Computed values

compound; space group; case; theory; remark; ΔE_f [eV]
YCuAl2; No. 12; neutral oxygen at an interstitial site, 36-atom cell, from the pure elements; HSE06; doubtful: it includes the strain energy of another functional's geometry; -3.52